First-principles data

Rh6Al2B (Fm-3m), (111)-oriented surface, d_slab = 18.0 Å; HSE; E_vac − EF: 4.78 eV
CrB-type YSi (Cmcm), (001)-oriented surface, d_slab = 5.7 Å; LDA; E_vac − EF: 3.41 eV
Nb2PdAl3 (P63/mmc), (10-10)-oriented surface, d_slab = 13.5 Å; mTASK; E_vac − EF: 3.65 eV
Ni2ZrGe2 (I4/mmm), (100)-oriented surface, d_slab = 7.6 Å; r²SCAN; E_vac − EF: 4.56 eV
Nb5Mo4Al (P4/mmm), (110)-oriented surface, d_slab = 6.9 Å; HSE; E_vac − EF: 4.72 eV
Ti5TaRu6 (Immm), (001)-oriented surface, d_slab = 6.5 Å; r2SCAN+SOC; E_vac − EF: 4.60 eV
HfPdCu (I4mm), (110) surface, 7.1 Å film; HSE; E_vac − EF: 4.27 eV
Sc2AsSe (R-3m), (11-20)-oriented surface, d_slab = 9.5 Å; HISS; E_vac − EF: 3.19 eV
Y2ZrN3 (P-3m1), (10-10)-oriented surface, d_slab = 8.7 Å; r2SCAN+SOC; E_vac − EF: 3.40 eV
BaMo3Se3 (P63/m), (0001)-oriented surface, d_slab = 11.2 Å; GGA-PBEsol; E_vac − EF: 3.27 eV
Ta3Ru4Al (R-3m), (11-20)-oriented surface, d_slab = 4.4 Å; GGA-PBEsol; E_vac − EF: 4.55 eV
CaAu2GaAl (I-4m2), (100) surface, 6.2 Å film; r2SCAN+SOC; E_vac − EF: 3.79 eV
YScGe2 (Pmc21), (010)-oriented surface, d_slab = 5.6 Å; r2SCAN+D3(BJ)-ATM; E_vac − EF: 3.36 eV
ScAgGa (Immm), (100)-oriented surface, d_slab = 4.5 Å; HISS; E_vac − EF: 4.11 eV
Ba3Ga2 (C2/c), (110)-oriented surface, d_slab = 12.3 Å; GGA-PBEsol; E_vac − EF: 2.35 eV
WNiSi (Pnma), (001)-oriented surface, d_slab = 3.5 Å; r2SCAN+rVV10; E_vac − EF: 4.34 eV